Relaxed structures from a DFT study of C on Al's site next to Cl on O's site in Al2O3 (R-3c)

They can include metastable forms, forms that only their symmetry keeps from distorting, and reference structures, such as a clean host or a free molecule. Many lattices were held, and may come from another functional. Learned potentials proposed many of the starting structures, and made any amorphous part.

A supercell with the defect (75 Al, 1 C, 1 Cl and 113 O atoms, charge +1, net moment 1 μB), relaxed in HSE06:
190
Lattice="4.7596 10.9917 -4.3321 7.1393 -9.6178 -4.3321 -11.8989 -1.374 -4.3321" pbc="T T T"
Al -0.003 -0.012 -11.058
Al -0.015 -2.755 -10.579
Al -2.367 1.374 -10.578
Al 2.381 1.366 -10.579
O -0.928 -4.143 -9.752
O 4.032 -1.26 -9.753
O 6.216 0.01 -9.757
O -3.102 5.384 -9.755
O -3.117 -5.393 -9.75
O -3.108 -2.869 -9.745
O 1.64 -2.86 -9.746
O -0.727 -1.274 -9.73
O -3.3 0.006 -9.728
O 1.459 -0.007 -9.732
O -0.727 1.26 -9.73
O 4.038 1.259 -9.743
O -3.102 2.861 -9.741
O 1.65 2.861 -9.745
O -0.923 4.123 -9.744
O -3.204 -8.217 -9.583
Al -4.739 -5.453 -8.879
Al 0.003 -5.503 -8.903
Al -2.38 -1.379 -8.908
Al 2.381 -1.372 -8.912
Al 7.136 -1.339 -8.91
Al 0.001 2.748 -8.912
Al -4.751 2.755 -8.901
Al 4.764 2.754 -8.925
Al -2.383 6.874 -8.922
Al -4.715 -8.349 -8.492
Al -2.368 -4.124 -8.423
Al 2.354 -4.103 -8.432
Al -4.742 0.012 -8.418
Al -0.001 -0.006 -8.422
Al 4.762 0.016 -8.436
Al 9.519 -0.013 -8.395
Al -2.377 4.124 -8.429
Al 2.385 4.122 -8.439
Al -4.767 8.24 -8.421
O -6.4 -8.341 -7.589
O -4.066 -6.764 -7.608
O 0.731 -6.756 -7.582
O -6.221 -5.509 -7.623
O -1.462 -5.507 -7.586
O 3.288 -5.495 -7.59
O -4.024 -4.235 -7.582
O 0.72 -4.234 -7.581
O 5.415 -4.139 -7.63
O -6.396 -2.644 -7.59
O -1.653 -2.643 -7.581
O 3.091 -2.625 -7.583
O 7.855 -2.618 -7.587
O -3.835 -1.376 -7.577
O 0.916 -1.371 -7.569
O 10.433 -1.403 -7.568
O 5.683 -1.344 -7.588
O -6.4 -0.105 -7.586
O -1.647 -0.115 -7.571
O 3.115 -0.11 -7.595
O 7.869 -0.109 -7.577
O -4.017 1.497 -7.559
O 0.725 1.49 -7.577
O 5.511 1.497 -7.593
O 3.316 2.748 -7.595
O -6.209 2.751 -7.577
O -1.453 2.753 -7.568
O 8.063 2.759 -7.579
O -4.02 4.009 -7.567
O 0.731 4.012 -7.582
O 5.497 4.018 -7.59
O -6.421 5.589 -7.572
O -1.656 5.613 -7.588
O 3.102 5.6 -7.569
O -3.843 6.869 -7.592
O 0.921 6.862 -7.582
O -6.42 8.116 -7.572
O -1.652 8.135 -7.594
O -4.014 9.717 -7.581
O -3.811 -9.65 -7.536
O -1.606 -8.372 -7.531
O 10.22 1.449 -7.512
Al -2.394 -6.887 -6.761
Al 2.384 1.374 -6.8
Al -0.009 5.494 -6.768
Al -7.134 -6.88 -6.748
Al 2.357 -6.885 -6.738
Al -4.756 -2.755 -6.737
Al -0.005 -2.754 -6.739
Al 9.503 -2.771 -6.738
Al 4.748 -2.689 -6.75
Al -7.12 1.383 -6.728
Al -2.364 1.372 -6.747
Al 7.158 1.378 -6.736
Al -4.764 5.499 -6.745
Al 4.767 5.498 -6.74
Al -2.372 9.624 -6.745
Al 2.39 -9.617 -6.254
Al -4.759 -5.511 -6.259
Al -0.01 -5.498 -6.255
Al 4.588 -5.418 -6.254
Al -7.132 -1.376 -6.259
Al -2.394 -1.384 -6.27
Al 2.375 -1.375 -6.268
Al 7.149 -1.37 -6.263
Al 4.807 2.75 -6.297
Al 0.01 2.758 -6.26
Al -2.39 6.891 -6.283
Al 2.374 6.863 -6.253
Al -9.528 2.686 -6.18
Al -4.739 2.752 -6.241
Al 7.146 6.875 -6.248
O 6.36 -5.555 -5.575
O 3.907 1.363 -5.457
O 4.022 -9.745 -5.398
O 1.655 -8.127 -5.426
O -0.922 -6.864 -5.411
O 3.827 -6.855 -5.419
O -3.111 -5.614 -5.423
O 1.648 -5.597 -5.417
O -5.49 -4.018 -5.428
O -0.734 -4.017 -5.409
O 3.988 -3.969 -5.406
O -3.305 -2.754 -5.414
O -8.064 -2.747 -5.428
O 1.443 -2.737 -5.409
O 6.213 -2.744 -5.423
O -10.251 -1.505 -5.391
O -5.484 -1.49 -5.42
O -0.749 -1.509 -5.423
O 4.035 -1.475 -5.425
O -7.849 0.111 -5.42
O -3.102 0.111 -5.414
O 1.677 0.124 -5.436
O 6.436 0.112 -5.417
O -5.66 1.378 -5.408
O -0.913 1.368 -5.397
O -7.846 2.631 -5.416
O -3.066 2.648 -5.354
O 6.429 2.642 -5.413
O 1.696 2.668 -5.441
O -5.48 4.234 -5.409
O 4.075 4.226 -5.436
O -0.739 4.254 -5.421
O -3.321 5.522 -5.436
O 1.443 5.477 -5.384
O 6.226 5.501 -5.409
O 4.02 6.733 -5.399
O -0.731 6.787 -5.44
O 1.638 8.343 -5.415
O 6.399 8.348 -5.41
O 3.808 9.56 -5.382
O 6.37 -8.244 -5.239
Al -2.385 -4.13 -4.574
Al 2.348 -4.106 -4.552
Al 0.002 -0.083 -4.622
Al -4.759 -0.007 -4.573
Al 4.821 -0.029 -4.578
Al 2.464 4.133 -4.646
Al -2.395 4.202 -4.608
Al 4.759 8.212 -4.551
Al 4.743 -8.25 -4.538
Al -9.487 -0.01 -4.543
Al 2.593 1.379 -4.211
Al 2.382 -6.858 -4.091
Al -4.76 -2.751 -4.096
Al -0.014 -2.761 -4.079
Al 4.746 -2.746 -4.091
Al -2.366 1.321 -4.112
Al -7.132 1.373 -4.082
Al 4.764 5.485 -4.083
Al -0.067 5.598 -4.143
O 3.106 -5.375 -3.25
O -4.032 -1.263 -3.253
O 0.712 -1.256 -3.25
O -6.196 0.007 -3.252
O 3.336 -0.003 -3.268
O 3.116 2.897 -3.278
O 3.036 5.334 -3.262
O 0.915 -4.12 -3.243
O -1.658 -2.867 -3.241
O 3.098 -2.848 -3.245
O -1.465 -0.007 -3.225
O -3.992 1.276 -3.24
Cl 0.742 1.493 -3.163
O -1.521 3.081 -3.145
O 0.598 4.205 -3.093
C -0.368 3.494 -2.465
Al -2.401 -1.39 -2.395
Al 2.365 -1.36 -2.406
Al -0.081 -0.032 -1.758
